Relaxed structures from a DFT study of a neutral Pb atom on Si's site in clean Si(001)-2×1, strained by +3.0% in its plane

They can include metastable forms and reference structures, such as a clean host or a free molecule. Learned potentials proposed many of the starting structures, and made any amorphous part.

A slab (H32PbSi223), relaxed in r2SCAN+rVV10 with the first 64 atoms held:
256
Lattice="15.836 0 0 0 15.836 0 0 0 30" pbc="T T F"
H 1.154 1.98 6
H 2.805 1.98 6
H 5.113 1.98 6
H 6.764 1.98 6
H 9.072 1.98 6
H 10.723 1.98 6
H 13.031 1.98 6
H 14.682 1.98 6
H 1.154 5.939 6
H 2.805 5.939 6
H 5.113 5.939 6
H 6.764 5.939 6
H 9.072 5.939 6
H 10.723 5.939 6
H 13.031 5.939 6
H 14.682 5.939 6
H 1.154 9.898 6
H 2.805 9.898 6
H 5.113 9.898 6
H 6.764 9.898 6
H 9.072 9.898 6
H 10.723 9.898 6
H 13.031 9.898 6
H 14.682 9.898 6
H 1.154 13.857 6
H 2.805 13.857 6
H 5.113 13.857 6
H 6.764 13.857 6
H 9.072 13.857 6
H 10.723 13.857 6
H 13.031 13.857 6
H 14.682 13.857 6
Si 0 1.98 6.942
Si 3.959 1.98 6.942
Si 7.918 1.98 6.942
Si 11.877 1.98 6.942
Si 0 5.939 6.942
Si 3.959 5.939 6.942
Si 7.918 5.939 6.942
Si 11.877 5.939 6.942
Si 0 9.898 6.942
Si 3.959 9.898 6.942
Si 7.918 9.898 6.942
Si 11.877 9.898 6.942
Si 0 13.857 6.942
Si 3.959 13.857 6.942
Si 7.918 13.857 6.942
Si 11.877 13.857 6.942
Si 0 0 8.273
Si 3.959 0 8.273
Si 7.918 0 8.273
Si 11.877 0 8.273
Si 0 3.959 8.273
Si 3.959 3.959 8.273
Si 7.918 3.959 8.273
Si 11.877 3.959 8.273
Si 0 7.918 8.273
Si 3.959 7.918 8.273
Si 7.918 7.918 8.273
Si 11.877 7.918 8.273
Si 0 11.877 8.273
Si 3.959 11.877 8.273
Si 7.918 11.877 8.273
Si 11.877 11.877 8.273
Si 1.98 0 9.597
Si 5.939 0 9.604
Si 9.897 0 9.597
Si 13.857 0 9.599
Si 1.979 3.959 9.598
Si 5.938 3.959 9.605
Si 9.897 3.959 9.598
Si 13.856 3.958 9.604
Si 1.98 7.918 9.598
Si 5.939 7.918 9.605
Si 9.898 7.918 9.598
Si 13.857 7.918 9.604
Si 1.979 11.877 9.598
Si 5.938 11.877 9.605
Si 9.897 11.877 9.598
Si 13.856 11.878 9.604
Si 1.98 1.979 10.923
Si 5.939 1.979 10.936
Si 9.897 1.979 10.922
Si 13.857 1.975 10.93
Si 1.979 5.938 10.923
Si 5.939 5.938 10.937
Si 9.897 5.938 10.923
Si 13.856 5.938 10.935
Si 1.979 9.898 10.923
Si 5.939 9.897 10.937
Si 9.897 9.898 10.923
Si 13.856 9.898 10.935
Si 1.98 13.857 10.923
Si 5.939 13.857 10.936
Si 9.897 13.857 10.922
Si 13.857 13.861 10.93
Si 0.005 1.974 12.252
Si 3.952 1.979 12.258
Si 7.925 1.978 12.258
Si 11.872 1.975 12.252
Si 0.007 5.938 12.257
Si 3.951 5.938 12.259
Si 7.926 5.938 12.259
Si 11.87 5.938 12.257
Si 0.007 9.898 12.257
Si 3.951 9.898 12.259
Si 7.926 9.897 12.259
Si 11.87 9.899 12.257
Si 0.005 13.861 12.252
Si 3.952 13.858 12.258
Si 7.926 13.858 12.258
Si 11.872 13.862 12.252
Si 0.008 0 13.588
Si 3.945 0 13.589
Si 7.925 0 13.59
Si 11.861 0 13.588
Si 0.008 3.952 13.577
Si 3.951 3.958 13.587
Si 7.933 3.957 13.586
Si 11.876 3.952 13.577
Si 0.006 7.918 13.586
Si 3.943 7.918 13.587
Si 7.927 7.918 13.588
Si 11.863 7.918 13.585
Si 0.008 11.883 13.577
Si 3.951 11.879 13.587
Si 7.933 11.878 13.586
Si 11.875 11.885 13.577
Si 1.977 0 14.946
Si 5.933 0 14.894
Si 9.892 0 14.947
Si 13.851 0 14.889
Si 1.974 3.947 14.928
Si 9.912 3.947 14.928
Si 5.944 3.959 14.892
Si 13.861 3.957 14.888
Si 1.973 7.918 14.941
Si 5.933 7.918 14.889
Si 9.896 7.918 14.941
Si 13.85 7.918 14.891
Si 1.973 11.888 14.928
Si 5.944 11.877 14.892
Si 9.912 11.889 14.927
Si 13.861 11.879 14.888
Si 5.939 1.98 16.212
Si 13.856 1.979 16.207
Si 5.939 5.94 16.208
Si 13.855 5.937 16.207
Si 5.939 9.896 16.208
Si 13.855 9.899 16.208
Si 5.939 13.855 16.212
Si 13.856 13.857 16.206
Si 1.981 1.98 16.286
Si 9.896 1.98 16.287
Si 1.963 5.921 16.263
Si 9.914 5.92 16.262
Si 1.963 9.915 16.263
Si 9.914 9.916 16.262
Si 1.981 13.856 16.286
Si 9.896 13.856 16.287
Si 3.977 5.914 17.547
Si 7.902 5.916 17.545
Si 3.976 9.921 17.547
Si 7.902 9.921 17.545
Si 4.002 1.981 17.582
Si 7.874 1.981 17.584
Si 11.918 1.98 17.574
Si 15.795 1.98 17.573
Si 11.92 5.937 17.578
Si 15.791 5.939 17.575
Si 11.92 9.898 17.578
Si 15.791 9.898 17.575
Si 4.002 13.854 17.582
Si 7.874 13.855 17.583
Si 11.918 13.855 17.574
Si 15.795 13.857 17.573
Si 3.887 7.918 18.795
Si 8.054 7.918 18.79
Si 4.042 0 18.91
Si 7.884 0 18.916
Si 11.955 0 18.897
Si 15.807 0 18.901
Si 3.989 3.958 18.919
Si 7.837 3.96 18.916
Si 11.908 3.957 18.907
Si 15.754 3.959 18.901
Si 11.978 7.918 18.913
Si 15.784 7.918 18.912
Si 3.989 11.877 18.919
Si 7.838 11.877 18.916
Si 11.908 11.878 18.907
Si 15.753 11.878 18.901
Si 2.013 -0.001 20.108
Si 9.932 -0.001 20.109
Si 1.941 3.956 20.11
Si 9.866 3.952 20.114
Si 1.972 7.918 20.119
Si 9.973 7.918 20.129
Si 1.941 11.879 20.11
Si 9.866 11.884 20.114
Si 13.885 0 20.342
Si 5.966 0 20.376
Si 5.908 3.914 20.383
Si 13.828 3.956 20.355
Pb 5.983 7.919 20.418
Si 13.886 7.919 20.361
Si 5.908 11.922 20.383
Si 13.828 11.879 20.355
Si 1.972 1.978 21.402
Si 9.899 1.975 21.405
Si 1.987 5.93 21.411
Si 9.883 5.926 21.416
Si 1.987 9.905 21.411
Si 9.884 9.91 21.416
Si 1.971 13.858 21.403
Si 9.9 13.86 21.405
Si 13.854 1.971 21.725
Si 13.862 5.936 21.738
Si 13.862 9.901 21.738
Si 13.854 13.865 21.726
Si 5.937 1.956 21.762
Si 5.937 13.88 21.762
Si 5.937 5.742 21.918
Si 5.938 10.094 21.918
Si 3.808 1.881 22.944
Si 11.756 1.866 22.922
Si 0.117 2.07 22.921
Si 8.062 2.069 22.948
Si 0.135 5.831 22.934
Si 11.748 6.016 22.923
Si 11.748 9.822 22.923
Si 0.134 10.005 22.935
Si 0.116 13.764 22.923
Si 8.063 13.765 22.948
Si 3.809 13.957 22.945
Si 11.756 13.971 22.924
Si 8.081 5.78 23.004
Si 3.8 5.99 22.996
Si 3.8 9.849 22.995
Si 8.082 10.056 23.004
Si 0.997 -0.001 23.641
Si 8.957 0 23.64
Si 2.888 3.931 23.698
Si 10.894 3.931 23.653
Si 1 7.918 23.651
Si 8.89 7.918 23.653
Si 2.887 11.908 23.699
Si 10.894 11.907 23.655
Si 11.113 7.919 24.209
Si 3.214 0.001 24.298
Si 11.178 0.001 24.308
Si 0.663 3.938 24.305
Si 8.694 3.912 24.348
Si 3.215 7.919 24.293
Si 0.661 11.897 24.309
Si 8.695 11.923 24.349

A slab (H32PbSi223), relaxed in r2SCAN+rVV10 with the first 64 atoms held:
256
Lattice="15.836 0 0 0 15.836 0 0 0 30" pbc="T T F"
H 1.154 1.98 6
H 2.805 1.98 6
H 5.113 1.98 6
H 6.764 1.98 6
H 9.072 1.98 6
H 10.723 1.98 6
H 13.031 1.98 6
H 14.682 1.98 6
H 1.154 5.939 6
H 2.805 5.939 6
H 5.113 5.939 6
H 6.764 5.939 6
H 9.072 5.939 6
H 10.723 5.939 6
H 13.031 5.939 6
H 14.682 5.939 6
H 1.154 9.898 6
H 2.805 9.898 6
H 5.113 9.898 6
H 6.764 9.898 6
H 9.072 9.898 6
H 10.723 9.898 6
H 13.031 9.898 6
H 14.682 9.898 6
H 1.154 13.857 6
H 2.805 13.857 6
H 5.113 13.857 6
H 6.764 13.857 6
H 9.072 13.857 6
H 10.723 13.857 6
H 13.031 13.857 6
H 14.682 13.857 6
Si 0 1.98 6.942
Si 3.959 1.98 6.942
Si 7.918 1.98 6.942
Si 11.877 1.98 6.942
Si 0 5.939 6.942
Si 3.959 5.939 6.942
Si 7.918 5.939 6.942
Si 11.877 5.939 6.942
Si 0 9.898 6.942
Si 3.959 9.898 6.942
Si 7.918 9.898 6.942
Si 11.877 9.898 6.942
Si 0 13.857 6.942
Si 3.959 13.857 6.942
Si 7.918 13.857 6.942
Si 11.877 13.857 6.942
Si 0 0 8.273
Si 3.959 0 8.273
Si 7.918 0 8.273
Si 11.877 0 8.273
Si 0 3.959 8.273
Si 3.959 3.959 8.273
Si 7.918 3.959 8.273
Si 11.877 3.959 8.273
Si 0 7.918 8.273
Si 3.959 7.918 8.273
Si 7.918 7.918 8.273
Si 11.877 7.918 8.273
Si 0 11.877 8.273
Si 3.959 11.877 8.273
Si 7.918 11.877 8.273
Si 11.877 11.877 8.273
Si 1.98 0 9.597
Si 5.938 0 9.604
Si 9.897 0 9.597
Si 13.856 0 9.599
Si 1.98 3.959 9.598
Si 5.939 3.959 9.605
Si 9.898 3.959 9.598
Si 13.857 3.958 9.604
Si 1.979 7.918 9.598
Si 5.938 7.918 9.605
Si 9.897 7.918 9.598
Si 13.856 7.918 9.604
Si 1.98 11.877 9.598
Si 5.939 11.877 9.605
Si 9.898 11.877 9.598
Si 13.857 11.878 9.604
Si 1.98 1.979 10.922
Si 5.938 1.979 10.936
Si 9.897 1.979 10.923
Si 13.856 1.975 10.93
Si 1.98 5.938 10.923
Si 5.939 5.939 10.937
Si 9.898 5.938 10.923
Si 13.857 5.938 10.935
Si 1.98 9.898 10.923
Si 5.939 9.898 10.937
Si 9.898 9.898 10.923
Si 13.857 9.898 10.935
Si 1.98 13.857 10.922
Si 5.939 13.858 10.936
Si 9.897 13.857 10.923
Si 13.856 13.861 10.93
Si 0.005 1.974 12.252
Si 3.952 1.978 12.258
Si 7.925 1.978 12.258
Si 11.872 1.975 12.253
Si 0.007 5.937 12.257
Si 3.951 5.939 12.259
Si 7.926 5.938 12.259
Si 11.87 5.938 12.257
Si 0.007 9.898 12.257
Si 3.951 9.898 12.259
Si 7.926 9.898 12.259
Si 11.87 9.898 12.257
Si 0.005 13.861 12.252
Si 3.952 13.858 12.258
Si 7.925 13.857 12.258
Si 11.872 13.862 12.252
Si 0.016 0 13.588
Si 3.952 0 13.59
Si 7.932 0 13.589
Si 11.869 0 13.588
Si 0.001 3.951 13.577
Si 3.944 3.958 13.586
Si 7.926 3.957 13.587
Si 11.869 3.953 13.577
Si 0.014 7.918 13.585
Si 3.95 7.918 13.588
Si 7.934 7.918 13.587
Si 11.871 7.918 13.587
Si 0.001 11.884 13.577
Si 3.944 11.879 13.586
Si 7.926 11.878 13.587
Si 11.869 11.884 13.577
Si 1.985 0 14.946
Si 5.944 0 14.895
Si 9.9 0 14.946
Si 13.862 0 14.89
Si 1.965 3.947 14.927
Si 9.904 3.947 14.928
Si 5.933 3.959 14.892
Si 13.852 3.957 14.888
Si 1.981 7.918 14.941
Si 5.944 7.918 14.889
Si 9.904 7.918 14.942
Si 13.863 7.918 14.891
Si 1.965 11.889 14.927
Si 5.933 11.877 14.892
Si 9.904 11.889 14.928
Si 13.852 11.879 14.888
Si 5.939 1.981 16.213
Si 13.857 1.979 16.207
Si 5.938 5.94 16.208
Si 13.858 5.937 16.208
Si 5.938 9.896 16.208
Si 13.858 9.899 16.208
Si 5.938 13.855 16.213
Si 13.857 13.857 16.207
Si 1.981 1.98 16.286
Si 9.896 1.98 16.286
Si 1.963 5.92 16.261
Si 9.914 5.921 16.263
Si 1.963 9.916 16.261
Si 9.914 9.915 16.263
Si 1.981 13.856 16.286
Si 9.896 13.856 16.286
Si 3.975 5.914 17.545
Si 7.901 5.915 17.547
Si 3.975 9.921 17.545
Si 7.901 9.922 17.547
Si 4.003 1.981 17.583
Si 7.875 1.982 17.582
Si 11.918 1.979 17.573
Si 15.795 1.981 17.574
Si 11.921 5.938 17.575
Si 15.794 5.938 17.578
Si 11.921 9.898 17.575
Si 15.794 9.899 17.578
Si 4.002 13.854 17.584
Si 7.875 13.855 17.582
Si 11.918 13.856 17.574
Si 15.795 13.855 17.574
Si 3.823 7.918 18.79
Si 7.99 7.918 18.795
Si 3.994 0 18.916
Si 7.835 0 18.91
Si 11.906 0 18.901
Si 15.758 0 18.897
Si 4.039 3.959 18.916
Si 7.888 3.959 18.92
Si 11.959 3.958 18.902
Si 15.805 3.958 18.908
Si 11.929 7.918 18.912
Si 15.736 7.918 18.913
Si 4.039 11.876 18.916
Si 7.888 11.878 18.92
Si 11.959 11.877 18.901
Si 15.805 11.878 18.907
Si 1.945 0 20.109
Si 9.864 0 20.109
Si 2.011 3.951 20.115
Si 9.936 3.957 20.112
Si 1.904 7.918 20.129
Si 9.905 7.918 20.118
Si 2.011 11.884 20.115
Si 9.936 11.879 20.112
Si 13.828 0 20.342
Si 5.911 0 20.375
Si 5.968 3.915 20.383
Si 13.885 3.957 20.355
Pb 5.894 7.917 20.417
Si 13.828 7.918 20.36
Si 5.968 11.922 20.383
Si 13.885 11.88 20.355
Si 1.976 1.975 21.407
Si 9.905 1.978 21.404
Si 1.994 5.926 21.417
Si 9.889 5.932 21.413
Si 1.994 9.91 21.417
Si 9.889 9.905 21.413
Si 1.976 13.861 21.406
Si 9.905 13.858 21.404
Si 13.86 1.971 21.725
Si 13.851 5.936 21.737
Si 13.851 9.9 21.737
Si 13.859 13.865 21.725
Si 5.939 1.956 21.762
Si 5.939 13.88 21.761
Si 5.939 5.742 21.918
Si 5.939 10.094 21.918
Si 0.12 1.865 22.924
Si 8.066 1.882 22.945
Si 3.815 2.069 22.949
Si 11.762 2.07 22.922
Si 11.744 5.834 22.935
Si 0.128 6.011 22.921
Si 0.128 9.823 22.921
Si 11.744 10.003 22.935
Si 3.814 13.768 22.948
Si 11.762 13.766 22.922
Si 0.12 13.97 22.924
Si 8.066 13.951 22.944
Si 3.796 5.781 23.005
Si 8.076 5.987 22.996
Si 8.075 9.848 22.997
Si 3.796 10.055 23.004
Si 2.921 0.001 23.644
Si 10.884 0 23.646
Si 0.982 3.927 23.658
Si 8.986 3.93 23.704
Si 2.99 7.918 23.657
Si 10.878 7.919 23.658
Si 0.981 11.908 23.657
Si 8.987 11.905 23.704
Si 0.765 7.917 24.198
Si 0.697 -0.001 24.309
Si 8.664 -0.001 24.289
Si 3.184 3.912 24.349
Si 11.215 3.94 24.304
Si 8.657 7.917 24.294
Si 3.183 11.924 24.346
Si 11.216 11.897 24.305

A slab (H32PbSi223), relaxed in r2SCAN+rVV10 with the first 64 atoms held:
256
Lattice="15.836 0 0 0 15.836 0 0 0 30" pbc="T T F"
H 1.154 1.98 6
H 2.805 1.98 6
H 5.113 1.98 6
H 6.764 1.98 6
H 9.072 1.98 6
H 10.723 1.98 6
H 13.031 1.98 6
H 14.682 1.98 6
H 1.154 5.939 6
H 2.805 5.939 6
H 5.113 5.939 6
H 6.764 5.939 6
H 9.072 5.939 6
H 10.723 5.939 6
H 13.031 5.939 6
H 14.682 5.939 6
H 1.154 9.898 6
H 2.805 9.898 6
H 5.113 9.898 6
H 6.764 9.898 6
H 9.072 9.898 6
H 10.723 9.898 6
H 13.031 9.898 6
H 14.682 9.898 6
H 1.154 13.857 6
H 2.805 13.857 6
H 5.113 13.857 6
H 6.764 13.857 6
H 9.072 13.857 6
H 10.723 13.857 6
H 13.031 13.857 6
H 14.682 13.857 6
Si 0 1.98 6.942
Si 3.959 1.98 6.942
Si 7.918 1.98 6.942
Si 11.877 1.98 6.942
Si 0 5.939 6.942
Si 3.959 5.939 6.942
Si 7.918 5.939 6.942
Si 11.877 5.939 6.942
Si 0 9.898 6.942
Si 3.959 9.898 6.942
Si 7.918 9.898 6.942
Si 11.877 9.898 6.942
Si 0 13.857 6.942
Si 3.959 13.857 6.942
Si 7.918 13.857 6.942
Si 11.877 13.857 6.942
Si 0 0 8.273
Si 3.959 0 8.273
Si 7.918 0 8.273
Si 11.877 0 8.273
Si 0 3.959 8.273
Si 3.959 3.959 8.273
Si 7.918 3.959 8.273
Si 11.877 3.959 8.273
Si 0 7.918 8.273
Si 3.959 7.918 8.273
Si 7.918 7.918 8.273
Si 11.877 7.918 8.273
Si 0 11.877 8.273
Si 3.959 11.877 8.273
Si 7.918 11.877 8.273
Si 11.877 11.877 8.273
Si 1.98 0 9.591
Si 5.939 0 9.605
Si 9.898 0 9.597
Si 13.856 0 9.605
Si 1.979 3.958 9.596
Si 5.939 3.959 9.606
Si 9.897 3.959 9.598
Si 13.856 3.959 9.606
Si 1.98 7.918 9.595
Si 5.939 7.918 9.605
Si 9.898 7.918 9.598
Si 13.856 7.918 9.605
Si 1.979 11.878 9.596
Si 5.939 11.877 9.606
Si 9.897 11.877 9.598
Si 13.856 11.877 9.606
Si 1.98 1.975 10.915
Si 5.939 1.979 10.937
Si 9.897 1.979 10.922
Si 13.855 1.979 10.937
Si 1.98 5.939 10.919
Si 5.939 5.938 10.937
Si 9.897 5.938 10.923
Si 13.856 5.938 10.937
Si 1.979 9.897 10.919
Si 5.939 9.898 10.937
Si 9.897 9.898 10.923
Si 13.856 9.898 10.937
Si 1.98 13.861 10.916
Si 5.939 13.857 10.938
Si 9.897 13.857 10.922
Si 13.856 13.857 10.938
Si 0.013 1.973 12.251
Si 3.947 1.975 12.252
Si 7.928 1.979 12.26
Si 11.866 1.979 12.259
Si 0.01 5.937 12.255
Si 3.949 5.938 12.256
Si 7.927 5.938 12.259
Si 11.868 5.938 12.259
Si 0.01 9.898 12.256
Si 3.949 9.898 12.256
Si 7.927 9.897 12.259
Si 11.868 9.899 12.259
Si 0.013 13.862 12.251
Si 3.948 13.861 12.253
Si 7.928 13.857 12.26
Si 11.866 13.857 12.26
Si 0.008 0 13.588
Si 3.942 0 13.587
Si 7.926 0 13.591
Si 11.859 0.001 13.59
Si 0.024 3.951 13.574
Si 3.944 3.954 13.577
Si 7.934 3.959 13.588
Si 11.868 3.959 13.588
Si 0.011 7.918 13.584
Si 3.942 7.919 13.584
Si 7.925 7.918 13.589
Si 11.863 7.919 13.587
Si 0.024 11.885 13.574
Si 3.945 11.882 13.578
Si 7.934 11.876 13.588
Si 11.868 11.878 13.589
Si 1.974 0.001 14.946
Si 5.932 0 14.891
Si 9.892 0 14.95
Si 13.85 0 14.891
Si 5.933 3.95 14.873
Si 13.874 3.944 14.869
Si 1.983 3.957 14.941
Si 1.976 7.919 14.943
Si 5.93 7.918 14.887
Si 9.894 7.918 14.944
Si 13.855 7.918 14.884
Si 1.984 11.88 14.942
Si 5.934 11.884 14.875
Si 13.873 11.891 14.87
Si 9.901 3.963 14.95
Si 9.901 11.873 14.951
Si 5.933 1.981 16.204
Si 13.855 1.979 16.207
Si 5.924 5.924 16.186
Si 13.876 5.918 16.177
Si 5.927 9.91 16.19
Si 13.876 9.917 16.178
Si 5.933 13.854 16.204
Si 13.855 13.857 16.206
Si 1.977 1.981 16.287
Si 9.894 1.983 16.291
Si 1.981 5.938 16.283
Si 9.898 5.947 16.294
Si 1.982 9.9 16.284
Si 9.899 9.889 16.294
Si 1.977 13.857 16.287
Si 9.894 13.854 16.291
Si 11.952 5.918 17.545
Si 11.952 9.916 17.546
Si 3.999 1.981 17.577
Si 7.868 1.985 17.575
Si 11.917 1.982 17.58
Si 15.79 1.981 17.576
Si 4.001 5.937 17.575
Si 7.85 5.928 17.556
Si 15.796 5.939 17.57
Si 4.001 9.9 17.576
Si 7.854 9.906 17.562
Si 15.796 9.901 17.572
Si 3.999 13.856 17.577
Si 7.868 13.852 17.575
Si 11.918 13.854 17.579
Si 15.79 13.859 17.576
Si 7.724 7.913 18.84
Si 12.178 7.916 18.788
Si 4.035 0.001 18.903
Si 7.866 0 18.899
Si 11.946 0 18.907
Si 15.796 0.002 18.907
Si 3.989 3.961 18.909
Si 7.825 3.965 18.909
Si 11.912 3.963 18.915
Si 15.753 3.964 18.9
Si -0.001 7.92 18.905
Si 4.027 7.919 18.905
Si 3.99 11.877 18.909
Si 7.829 11.873 18.911
Si 11.914 11.873 18.913
Si 15.753 11.877 18.902
Si 2.007 0.002 20.104
Si 9.857 3.888 20.105
Si 1.942 3.96 20.105
Si 2.02 7.919 20.105
Si 1.943 11.88 20.105
Si 9.863 11.931 20.106
Si 9.904 15.829 20.096
Pb 9.992 7.9 20.152
Si 5.958 0.003 20.362
Si 13.876 0.003 20.358
Si 5.903 3.959 20.368
Si 13.83 3.961 20.362
Si 5.916 7.919 20.38
Si 13.951 7.921 20.37
Si 5.905 11.88 20.367
Si 13.83 11.881 20.364
Si 9.872 1.932 21.393
Si 1.972 1.981 21.397
Si 1.979 5.939 21.397
Si 1.979 9.9 21.396
Si 1.974 13.859 21.397
Si 9.88 13.888 21.394
Si 9.886 5.694 21.587
Si 9.889 10.109 21.571
Si 5.936 1.981 21.745
Si 13.847 1.984 21.737
Si 5.937 13.86 21.745
Si 13.848 13.861 21.74
Si 5.935 5.933 21.76
Si 13.865 5.937 21.753
Si 5.937 9.907 21.758
Si 13.863 9.906 21.753
Si 3.82 1.884 22.925
Si 11.722 1.914 22.894
Si 0.124 2.079 22.925
Si 8.041 2.096 22.944
Si 0.14 5.839 22.933
Si 3.819 6.033 22.932
Si 3.82 9.808 22.93
Si 0.14 10.001 22.932
Si 0.125 13.761 22.925
Si 8.046 13.758 22.936
Si 3.821 13.959 22.926
Si 11.726 13.957 22.906
Si 8.005 5.806 23.033
Si 11.801 6.025 23.047
Si 11.79 9.83 23.034
Si 8.015 10.035 23.019
Si 1.003 0.002 23.637
Si 8.907 0.014 23.625
Si 2.94 3.957 23.646
Si 1.01 7.92 23.645
Si 2.941 11.885 23.643
Si 10.864 3.992 23.7
Si 8.9 7.916 23.675
Si 10.869 11.878 23.7
Si 3.225 0.004 24.28
Si 11.133 0.02 24.252
Si 0.718 3.955 24.287
Si 3.23 7.921 24.278
Si 11.125 7.928 24.31
Si 0.72 11.885 24.286
Si 8.602 3.923 24.423
Si 8.62 11.924 24.387
